1. SnSi3 (P-4m2, #115), -1.5% biaxial strain parallel to (001): PET-OMat-S (machine-learned potential) mean atomic volume 23 Å^3/atom
2. Ga4AlP5 (I-4m2, #119): HSEsol calculated electronic band gap 2.2 eV
3. ScRh (Pm-3m, #221), same cell size and shape as YRh: LDA density of states within about 0.2 eV of the Fermi energy 0.497 states/eV per atom, Hill-averaged shear modulus GH 31.89 GPa, Young's modulus E in the Hill approximation 82.56 GPa, stiffness matrix element C11 118.2 GPa, stiffness matrix element C12 41.28 GPa, stiffness matrix element C44 28.14 GPa
4. LiC (Immm, #71), +2% biaxial strain parallel to (001): PBE longest C bond length in the first coordination shell 1.260 Å, out-of-plane strain normal to (001) -0.596 %
5. KLaO2 (R-3m), +2.4% biaxial strain in the (10-10) plane: PBEsol reciprocal of the direction-averaged inverse hole effective mass 1.611 mₑ
6. RbAgAu6S4 (Cm, #8), -1% [010] uniaxial strain: PBE reciprocal of the direction-averaged inverse hole effective mass 2.007 mₑ, energy difference ΔE with respect to the unstrained lattice 1.344 meV per atom, uniaxial normal stress (compression negative) -1.494 GPa
7. double perovskite Sr2ZnWO6 (P21/c, #14), +1.5% biaxial strain parallel to (001): PW91 calculated direct gap Eg,dir 3.291 eV
8. SbNbO4 (Cmmm, #65): LDA (remark: without LO-TO splitting) highest optical phonon frequency at Γ 678 cm-1
9. TiRuIrAl (P4mm, #99): PBEsol lowest zone-centre optic mode frequency (negative when imaginary) 144.8 cm-1
10. Nb3MoO8 (Cmmm, #65): HSEsol net spin moment 0.2 μB/atom
11. Pb2RuTaO6 (Pmm2): AM05 net spin moment 0.1 μB/atom
12. InGa3Sb4 (R3m, #160), under 4 GPa pressure: vdW-DF-C09 mean atomic volume 29 Å^3/atom
13. L11 NiCu (R-3m, #166), under 1.5 GPa pressure: EAM (force field) (remark: without LO-TO splitting) highest optical phonon frequency at Γ 310 cm-1
14. MoS2, 2D slab, uniaxially strained by +0.75% along a shortest lattice vector: GLLB-SC calculated electronic band gap 2.4 eV
15. SnGe (F-43m, #216), under 4.5 GPa pressure: GFN1-xTB (tight binding) (remark: without LO-TO splitting) highest optical phonon frequency at Γ 253 cm-1
16. ZnAl2 (P-3m1, #164), -3% biaxial strain parallel to (0001): PBEsol (remark: doubtful: the k-mesh, or the interpolation on it, may be too coarse) lowest zone-centre optic mode frequency (negative when imaginary) 94.76 cm-1